DFT results

At the harmonic transition-state theory on RPBE//rev-vdW-DF2 level, the reaction CH2CHCH* + O* → CH2CHC* + OH* on the Ir(211) surface (remark: a much lower path may exist) shows a log10 of the forward rate coefficient in s⁻¹ per surface site at 200 °C, for unit coverages of the reactants of -10.0, a log10 of the forward rate coefficient in s⁻¹ per surface site at 300 °C, for unit coverages of the reactants of -6.0, a log10 of the forward rate coefficient in s⁻¹ per surface site at 400 °C, for unit coverages of the reactants of -3.2 and a lg(k_rev/s⁻¹) at 300 °C, site-normalised, unit coverages of -4.7. According to harmonic transition-state theory on optB88-vdW//rev-vdW-DF2, the reaction Ru(dmbd)(CO)3* → Ru(CH3C(CH)C(CH2)CH3)(CO)3* + H* on Ru(0001) precovered with 3.8 NH per nm² (1.59 nm² cell, dmbd: 2,3-dimethylbutadiene) (remark: the same calculation in rev-vdW-DF2 missed its lab check on clean surfaces' barriers; DFT didn't follow the whole path; may be too fast, as any rise to the separated fragments isn't counted) has a lg(k_fwd/s⁻¹) at 200 °C of 8.4, a lg(k_fwd/s⁻¹) at 300 °C of 9.3, a lg(k_fwd/s⁻¹) at 400 °C of 10.0 and a log10 of the reactive sticking probability at 300 °C, assuming no blocking by the layer of 0.0. According to harmonic transition-state theory on rev-vdW-DF2, the reaction AlH(Me-amd)* → Al(Me-amd)* + H* on Al-terminated θ-CuAl2(001) (Me-amd: N,N'-dimethylacetamidinate) (remark: this method missed its lab check on barriers) has a lg(k_fwd/s⁻¹) at 200 °C of 6.6, a lg(k_fwd/s⁻¹) at 300 °C of 8.0, a lg(k_fwd/s⁻¹) at 400 °C of 9.0 and a lg(k_rev/s⁻¹) at 300 °C, site-normalised, unit coverages of 10.0. At the harmonic transition-state theory on RPBE//rev-vdW-DF2 level, SiBr2I(ads) → SiBrI(ads) + Br(ads) on hexagonal MoSi2(10-11) (Si termination) (remark: the surface itself rearranges) shows a lg(k_fwd/s⁻¹) at 200 °C of 9.6, a lg(k_fwd/s⁻¹) at 300 °C of 10.2, a lg(k_fwd/s⁻¹) at 400 °C of 10.5 and a lg(k_rev/s⁻¹) at 300 °C, site-normalised, unit coverages of 4.0. At the harmonic transition-state theory on optB88-vdW//rev-vdW-DF2 level, the ring opening of cyclic C6* to a C6* chain on the Si-terminated NiSi2(111) surface (chain-C6: a chain of bare carbon atoms, ring-C6: a ring of bare carbon atoms) (remark: the same calculation in rev-vdW-DF2 missed its lab check on barriers; the surface itself rearranges) shows a lg(k_fwd/s⁻¹) at 200 °C of 6.8, a lg(k_fwd/s⁻¹) at 300 °C of 8.0, a lg(k_fwd/s⁻¹) at 400 °C of 8.8 and a common logarithm of the rate constant of the back reaction in s⁻¹ at 300 °C of -7.4. At the harmonic transition-state theory on RPBE//rev-vdW-DF2 level, the surface reaction CH3OH_ads → CH3_ads + OH_ads at the Ni/Si-terminated (111) surface of NiSi shows a lg(k_fwd/s⁻¹) at 200 °C of 7.1, a lg(k_fwd/s⁻¹) at 300 °C of 8.4, a lg(k_fwd/s⁻¹) at 400 °C of 9.3, a lg(k_rev/s⁻¹) at 300 °C, site-normalised, unit coverages of -12.9 and a log10 of the reactive uptake coefficient per gas-surface collision at T = 300 °C of -6.5. At the harmonic transition-state theory on optB88-vdW//rev-vdW-DF2 level, the elementary step Ti(CH3)I3(ads) + H(ads) → TiI3(ads) + CH4(ads) on the Al-terminated (110) surface of Al3Ti (remark: the same calculation in rev-vdW-DF2 missed its lab check on barriers; a lower path, on which other bonds change too, may exist) shows a log10 of the forward rate coefficient in s⁻¹ per surface site at 200 °C, for unit coverages of the reactants of 1.0, a log10 of the forward rate coefficient in s⁻¹ per surface site at 300 °C, for unit coverages of the reactants of 3.3, a log10 of the forward rate coefficient in s⁻¹ per surface site at 400 °C, for unit coverages of the reactants of 4.9 and a lg(k_rev/s⁻¹) at 300 °C, site-normalised, unit coverages of -3.1. At the harmonic transition-state theory on r2SCAN+rVV10//rev-vdW-DF2 level, BO* dissociation to B* and O* on the Al/Co-terminated CoAl(110) surface (remark: the same calculation in rev-vdW-DF2 missed its lab check on barriers; the slab's lower magnetic state isn't used) shows a lg(k_fwd/s⁻¹) at 200 °C of -3.4, a lg(k_fwd/s⁻¹) at 300 °C of -0.7, a lg(k_fwd/s⁻¹) at 400 °C of 1.2 and a lg(k_rev/s⁻¹) at 300 °C, site-normalised, unit coverages of 5.2. At the harmonic transition-state theory on RPBE//rev-vdW-DF2 level, the reaction BN(CH3)2* → N(CH3)2* + B* on Mo(110) shows a lg(k_fwd/s⁻¹) at 200 °C of -1.2, a lg(k_fwd/s⁻¹) at 300 °C of 1.3, a lg(k_fwd/s⁻¹) at 400 °C of 3.0 and a lg(k_rev/s⁻¹) at 300 °C, site-normalised, unit coverages of 6.6. At the harmonic transition-state theory on rev-vdW-DF2 level, cyclo[C(CH)CHCHCHCH](ads) + O(ads) → cyclo[C(C)CHCHCHCH](ads) + OH(ads) on Rh(211) (remark: this method missed its lab check on barriers) shows a log10 of the forward rate coefficient in s⁻¹ per surface site at 200 °C, for unit coverages of the reactants of 5.5, a log10 of the forward rate coefficient in s⁻¹ per surface site at 300 °C, for unit coverages of the reactants of 6.8, a log10 of the forward rate coefficient in s⁻¹ per surface site at 400 °C, for unit coverages of the reactants of 7.7 and a lg(k_rev/s⁻¹) at 300 °C, site-normalised, unit coverages of 2.3. At the harmonic transition-state theory on optB88-vdW//rev-vdW-DF2 level, the surface reaction Co(CO)2_ads → Co(CO)_ads + CO_ads at the Co/Si-terminated (110) surface of CoSi2 (remark: the same calculation in rev-vdW-DF2 missed its lab check on barriers; no saddle was found on the path) shows a lg(k_fwd/s⁻¹) at 200 °C of 11.1, a lg(k_fwd/s⁻¹) at 300 °C of 11.6, a lg(k_fwd/s⁻¹) at 400 °C of 11.9 and a lg(k_rev/s⁻¹) at 300 °C, site-normalised, unit coverages of 0.7. At the harmonic transition-state theory on r2SCAN+rVV10//rev-vdW-DF2 level, CH3CH2CH2CH2(ads) → CH3CH2CH2CH(ads) + H(ads) on Si-terminated NbSi2(10-12) (remark: the same calculation in rev-vdW-DF2 missed its lab check on barriers; the barrier may be too low, as DFT didn't follow the whole path) shows a lg(k_fwd/s⁻¹) at 200 °C of 4.4, a lg(k_fwd/s⁻¹) at 300 °C of 6.0, a lg(k_fwd/s⁻¹) at 400 °C of 7.0 and a lg(k_rev/s⁻¹) at 300 °C, site-normalised, unit coverages of 5.9. At the harmonic transition-state theory on rev-vdW-DF2 level, H atom transfer from adsorbed SiH2OH to the Si-terminated (112) surface of tetragonal WSi2, leaving SiHOH* (remark: this method missed its lab check on barriers) shows a lg(k_fwd/s⁻¹) at 200 °C of 6.5, a lg(k_fwd/s⁻¹) at 300 °C of 7.7, a lg(k_fwd/s⁻¹) at 400 °C of 8.5 and a lg(k_rev/s⁻¹) at 300 °C, site-normalised, unit coverages of 4.8. At the harmonic transition-state theory on rev-vdW-DF2 level, the reaction HCl* + O* → OH* + Cl* on Ru/Si-terminated CsCl-type RuSi(110) (remark: this method missed its lab check on barriers) shows a log10 of the forward rate coefficient in s⁻¹ per surface site at 200 °C, for unit coverages of the reactants of 11.4, a log10 of the forward rate coefficient in s⁻¹ per surface site at 300 °C, for unit coverages of the reactants of 11.4, a log10 of the forward rate coefficient in s⁻¹ per surface site at 400 °C, for unit coverages of the reactants of 11.5 and a lg(k_rev/s⁻¹) at 300 °C, site-normalised, unit coverages of 6.1. According to harmonic transition-state theory on RPBE//rev-vdW-DF2, F loss from adsorbed MoF2 to give MoF* and F* on β-Mo2N(001) with Mo/N termination has a lg(k_fwd/s⁻¹) at 200 °C of 8.4, a lg(k_fwd/s⁻¹) at 300 °C of 9.4, a lg(k_fwd/s⁻¹) at 400 °C of 10.0 and a lg(k_rev/s⁻¹) at 300 °C, site-normalised, unit coverages of 8.2. According to harmonic transition-state theory on rev-vdW-DF2, the reaction C2* → 2 C* on Si-terminated PtSi(011) (axes b < a < c) (remark: this method missed its lab check on barriers; the surface itself rearranges) has a lg(k_fwd/s⁻¹) at 200 °C of -15.5, a lg(k_fwd/s⁻¹) at 300 °C of -10.6, a lg(k_fwd/s⁻¹) at 400 °C of -7.2 and a lg(k_rev/s⁻¹) at 300 °C, site-normalised, unit coverages of 4.7. According to harmonic transition-state theory on optB88-vdW//rev-vdW-DF2, Al(CH3)Cl2* → AlCl2* + CH3* on Al/Sc-terminated Al3Sc(111) (remark: the same calculation in rev-vdW-DF2 missed its lab check on barriers) has a lg(k_fwd/s⁻¹) at 200 °C of 3.5, a lg(k_fwd/s⁻¹) at 300 °C of 4.9, a lg(k_fwd/s⁻¹) at 400 °C of 6.0, a lg(k_rev/s⁻¹) at 300 °C, site-normalised, unit coverages of 7.6 and a log10 of the reactive uptake coefficient per gas-surface collision at T = 300 °C of 0.0. According to harmonic transition-state theory on RPBE//rev-vdW-DF2, RhF_ad → Rh_ad + F_ad on RhAl (110) (Al/Rh termination) has a lg(k_fwd/s⁻¹) at 200 °C of 7.3, a lg(k_fwd/s⁻¹) at 300 °C of 8.2, a lg(k_fwd/s⁻¹) at 400 °C of 8.9 and a lg(k_rev/s⁻¹) at 300 °C, site-normalised, unit coverages of 3.4. At the harmonic transition-state theory on rev-vdW-DF2 level, the elementary step *SiClF2 → *SiClF + *F on the Si/Ti-terminated (131) facet of TiSi2 (C54 structure, a < b < c) (remark: this method missed its lab check on barriers) shows a lg(k_fwd/s⁻¹) at 200 °C of 7.8, a lg(k_fwd/s⁻¹) at 300 °C of 8.6, a lg(k_fwd/s⁻¹) at 400 °C of 9.2 and a lg(k_rev/s⁻¹) at 300 °C, site-normalised, unit coverages of 4.2. According to harmonic transition-state theory on rev-vdW-DF2, the reaction SiCH3* → CH3* + Si* on Si-terminated MnP-type RhSi(011) (axes b < a < c) (remark: this method missed its lab check on barriers) has a lg(k_fwd/s⁻¹) at 200 °C of 1.8, a lg(k_fwd/s⁻¹) at 300 °C of 3.6, a lg(k_fwd/s⁻¹) at 400 °C of 4.9 and a lg(k_rev/s⁻¹) at 300 °C, site-normalised, unit coverages of 1.8. At the harmonic transition-state theory on optB88-vdW//rev-vdW-DF2 level, splitting of P(CH3)2* into co-products PCH3* and CH3* on the (111) face of copper (remark: the same calculation in rev-vdW-DF2 missed its lab check on barriers) shows a lg(k_fwd/s⁻¹) at 200 °C of -1.1, a lg(k_fwd/s⁻¹) at 300 °C of 1.3, a lg(k_fwd/s⁻¹) at 400 °C of 3.0 and a lg(k_rev/s⁻¹) at 300 °C, site-normalised, unit coverages of 6.5. According to harmonic transition-state theory on optB88-vdW//rev-vdW-DF2, the conversion of Ta(NH3)F3* to Ta(NH2)(HF)F2* on N-terminated ε-TaN(10-11) (remark: the same calculation in rev-vdW-DF2 missed its lab check on barriers; the saddle has no imaginary mode on a rigid slab; a lower path, on which other bonds change too, may exist) has a lg(k_fwd/s⁻¹) at 200 °C of -7.3, a lg(k_fwd/s⁻¹) at 300 °C of -3.7, a lg(k_fwd/s⁻¹) at 400 °C of -1.2 and a common logarithm of the rate constant of the back reaction in s⁻¹ at 300 °C of 6.1. According to harmonic transition-state theory on RPBE//rev-vdW-DF2, the reaction AlCpI* → Al(Cp)* + I* on Al-terminated Al3Ta(110) has a lg(k_fwd/s⁻¹) at 200 °C of 10.9, a lg(k_fwd/s⁻¹) at 300 °C of 11.2, a lg(k_fwd/s⁻¹) at 400 °C of 11.5 and a lg(k_rev/s⁻¹) at 300 °C, site-normalised, unit coverages of 12.2. According to harmonic transition-state theory on rev-vdW-DF2, the reaction CH3O* → CH3* + O* on Al-terminated γ-TiAl(110) (remark: this method missed its lab check on barriers; the program warned about an electronic state) has a lg(k_fwd/s⁻¹) at 200 °C of 3.3, a lg(k_fwd/s⁻¹) at 300 °C of 5.2 and a lg(k_fwd/s⁻¹) at 400 °C of 6.5.